Formula; Symmetry; Theory; Mean Bader charge (V) [e]; Mean Bader charge (Pd) [e]
V13Pd3; Amm2, orthorhombic; r2SCAN meta-GGA; 0.30; -1.28